Calculated properties

| Formula | Space group | Case | Method | Remark | Result |
|---|---|---|---|---|---|
| Fe4Co3Ni | Pmmm, #47 | point defect Ni_Fe[0] (next to 4 Co and 4 Ni), periodic cell with 32 atoms | DFT (r2SCAN) | - | density of states within about 0.4 eV of the Fermi level 0.594 states/eV per atom; spin polarisation near the Fermi level -53.92 %; net spin moment of the cell 71.07 μB; largest spin moment on one atom 3.148 μB |
| MgHfZn2 | Fm-3m, #225 | - | DFT (PBEsol) | - | density of states within about 0.4 eV of the Fermi level 0.334 states/eV per atom |
| ZnYInGeN4 | C2 | - | hybrid DFT (HSE06) | doubtful: it includes the strain energy of another functional's geometry | energy of mixing from ZnY2GeN4 and ZnIn2GeN4 in the I-42m structure -17.18 meV/atom |
| (100)-oriented Ag2GeTe3 surface | Imm2, #44 | 8.9-Å-thick slab | DFT (LDA) | - | theoretical smallest direct gap 0.432 eV |
| K2IrF6 | P-3m1 | Cs substituting for K, 1 in 6 | DFT (LDA) | - | net spin moment of the cell 3 μB; largest spin moment on one atom 0.646 μB |
| Fe3Sn | P63/mmc, #194 | point defect Si_Sn, 1/6 substitution | HSE12s | - | density of states within about 0.4 eV of the Fermi level 0.271 states/eV per atom; spin polarisation near the Fermi level -30.88 % |
| CaN6 | Fddd, #70 | point defect Se_N (2-fold site), 1/36 substitution | DFT (r2SCAN) | - | substitution energy 3.60 eV |
| (100)-oriented Al3B2As5 surface | I-4m2, #119 | 5.6-Å-thick slab | HISS | - | theoretical band gap 0.00 eV |
| W3B2 | P4/mbm, #127 | - | DFT (r2SCAN) | - | volume 11.5 Å³/atom |
| Ca2Bi3 | C2/m | - | DFT (PBEsol) | - | lowest optical phonon at the zone centre (negative if imaginary) 27.13 cm⁻¹ |
| YGe2NbO8 | I-4m2, #119 | point defect Sb_Ge (site 1 of 2), 1/6 substitution | WC | doubtful | net spin moment of the cell 0.108 μB; largest spin moment on one atom 0.026 μB |
| RuIr | I41/amd | (110) surface, 6.7 Å film | DFT (r2SCAN) | - | density of states within about 0.2 eV of the Fermi level 1.333 states/eV per atom |
| Mn2SSe2 | R-3m, #166 | sheet, layer count 2 | rVV10 | - | net magnetic moment 1.52 μB/atom |
| Ag2CuAl2 | R-3m | - | DFT (r2SCAN) | - | volume 15.4 Å³/atom |
| (110)-oriented RhNi2Al3 surface | P4/mmm, #123 | 12.3-Å-thick slab | r2SCAN+rVV10 | - | density of states within about 0.2 eV of the Fermi level 0.450 states/eV per atom |
| (100)-oriented RhNi3 surface | I4/mmm, #139 | 5.3-Å-thick slab | DFT (PBEsol) | - | work function 5.00 eV |
| Ba6PdN | C2/m | neutral Ba vacancy (14-fold site), 32-atom cell, from the pure elements | SG4 | doubtful: it includes the strain energy of another functional's geometry | formation energy 1.13 eV |
| (110)-oriented Nb2MoZn surface | P4/mmm, #123 | 9.2-Å-thick slab | PET-OMat-S (machine-learned potential) | - | surface energy 2.02 J/m2 |
| calcium hexafluorotitanate | R-3, #148 | - | DD-PBE0 | - | theoretical widest gap near the Fermi level 10.50 eV; theoretical gap between filled and empty levels 10.50 eV |
| Cu2HgGeSe2Te2 | C2, #5 | point defect I_Te, 1/8 substitution | DFT (PBEsol) | - | substitution energy 0.21 eV |
| MgAg2SnS4 | P-42m, #111 | point defect Zn_Ag, 1/8 substitution | hybrid DFT (HSE06) | - | theoretical widest gap near the Fermi level 1.357 eV; theoretical gap between filled and empty levels 0.000 eV |
| Sr2Pt4Ga3Si | C222, #21 | point defect Ge_Ga (4-fold site), 1/9 substitution | SOGGA | doubtful: it includes the strain energy of another functional's geometry | substitution energy 0.07 eV |
| Sc8Sn3GeN2 | Amm2 | - | hybrid DFT (HSE06) | - | density of states within about 0.4 eV of the Fermi level 0.572 states/eV per atom |
| (100)-oriented Pd6CuAs surface | I4/mmm, #139 | 6.1-Å-thick slab | hybrid DFT (HSE06) | - | theoretical band gap 0.00 eV |